Calculated properties

formula  space group  system  method  remark  result  observed
SiSn  P1  P at the Si position (site 4 of 4), 1 of 16 replaced  DFT (PBE)  doubtful: it includes the strain energy of another functional's geometry  substitution energy 0.18 eV  -
gallium aluminum nitride (GaAl<sub>5</sub>N<sub>6</sub>)  Cm  -  DFT (PBE)  -  lattice constant a 16.34 Å; lattice constant b 3.146 Å; lattice constant c 5.066 Å  -
MnCoPdNi intermetallic  Pmm2  -  DFT (PBE)  -  density of states within about 0.2 eV of the Fermi level 0.731 states/eV per atom; mean Fermi velocity 3.063 10⁵ m/s; spin polarisation near the Fermi level -48.78 %; largest spin moment on one atom 3.508 μB  -
Sc3In2N5  C2/m  C substituting for N (site 1 of 3), 1 in 15  r2SCAN meta-GGA  -  lattice constant a 10.66 Å; lattice constant b 3.258 Å; lattice constant c 7.942 Å; mean distance from the doped site to its 6 nearest neighbours 2.290 Å; change in volume per atom 0.821 %  -
rhombohedral BaO<sub>3</sub>Ti  -  In at the Ti position, 25% In doping  DFT (PBEsol)  -  lattice constant a 5.744 Å; lattice constant c 7.046 Å; mean distance from the doped site to its 3 nearest neighbours 2.151 Å; change in volume per atom 4.414 %  -
Si3GeSn2  P3m1  neutral Ge vacancy, 24-atom cell, from the pure elements  DFT (PBE)  -  formation energy 1.56 eV  -
zinc-blende CuCl  F-43m  (110) surface, 9.4 Å film  r²SCAN+D3(BJ)  doubtful: it includes the strain energy of another functional's geometry  surface energy 0.21 J/m2  -
BiS<sub>2</sub>Sb<sub>3</sub>Te<sub>4</sub>  Cm  -  PBE+D3(BJ)  -  lattice constant a 7.244 Å; lattice constant b 4.179 Å; lattice constant c 19.36 Å  -
beta-GaN(110) surface  -  film thickness 6.4 Å  DFT (PBEsol)  -  electron affinity 4.22 eV  GaN (P63mc): electron affinity = 4.07 eV
cadmium chloride (CdCl<sub>2</sub>)  -  2D slab, +0.8% in-plane biaxial strain  HSEsol  -  ionization energy 8.96 eV  -
PtNiSi2  Pmn21  -  SevenNet-0 (machine-learned potential)  -  volume 13.8 Å³/atom  -
sodium iron arsenide (NaFeAs)  -  thin film exposing the (100) face, ~8 Å thick, indexed on the ordered crystal's axes, outermost As replaced by Sn  DFT (PBE)  -  net magnetic moment 0.60 μB/atom  -
hafnium tin oxide (HfSn<sub>3</sub>O<sub>8</sub>)  Cmmm  neutral Hf-on-Sn antisite defect (site 2 of 2), 24-atom cell, chemical potentials of the pure elements  PET-MAD-S 1.6 (machine-learned potential)  -  formation energy -5.78 eV  -
Al<sub>2</sub>CS(11-20) surface  R3m  film thickness 6.9 Å  DFT (PBE)  -  electron affinity 3.71 eV  -
indium aluminum oxide (InAlO<sub>3</sub>)  C2/m  -  SevenNet-0 (machine-learned potential)  -  formation energy -2.31 eV/atom  -
AsSe<sub>3</sub>Tl<sub>3</sub>  R3m  -  DFT (PBEsol)  -  theoretical band gap 0.23 eV  band gap = 1.3 eV